Calculated properties

RbCl$_2$F$_8$ (space group C2/m) was studied in HSE06 hybrid DFT, where its calculated smallest valence-to-conduction band separation at the same k-point equals 0.76 eV.